Calculated properties

r2SCAN predicts that trigonal Si (P-31m) has a bulk modulus K of 79 GPa. Measurements on Si (diamond, Fd-3m) find a bulk modulus of 98 GPa.
r2SCAN gives hexagonal zirconium molybdenum nitride ZrMoN2 (P6_3/mmc) a bulk modulus K of 289 GPa.
r2SCAN+rVV10 predicts that trigonal ordered Ge0.75Si0.25 (P3m1) has a bulk modulus K of 80 GPa.
r2SCAN+D4 gives CdI2-type HfTe2 a bulk modulus K of 24 GPa.
r2SCAN+rVV10 predicts that tetragonal titanium ruthenium tin germanide Ti2Ru4SnGe (I4_1/amd) has a bulk modulus K of 242 GPa.
r2SCAN predicts that monoclinic lanthanum yttrium aluminum oxide LaY3Al4O12 (Pm) has a bulk modulus K of 203 GPa.
r2SCAN+rVV10 predicts that tetragonal Zn2Cd9Hg9Te4S16 (P-4) has a bulk modulus K of 58 GPa.
r2SCAN+rVV10 gives Tl2Cu2SnSe4 (Ibam) a bulk modulus K of 35 GPa.
r2SCAN gives monoclinic ordered Hf0.5Zr0.5O2 (P2_1/c) a bulk modulus K of 215 GPa.
r2SCAN predicts that rhombohedral gadolinium copper oxide Gd15CuO24 (R-3) has a bulk modulus K of 137 GPa.
r2SCAN predicts that orthorhombic rubidium gallium oxide RbGa3O5 (P2_12_12_1) has a bulk modulus K of 95 GPa.
r2SCAN gives orthorhombic Li2SiSe2S (Cmc2_1) a bulk modulus K of 35 GPa.
r2SCAN+rVV10 gives triclinic thallium gallium chloride TlGaCl6 (P-1) a bulk modulus K of 19 GPa.
r2SCAN gives hexagonal Hf3GeB4 (P-6m2) a bulk modulus K of 205 GPa.
r2SCAN+U gives ScTi2O5 (Cc) a bulk modulus K of 187 GPa.
r2SCAN+rVV10 predicts that triclinic SbPS4 (P-1) has a bulk modulus K of 16 GPa.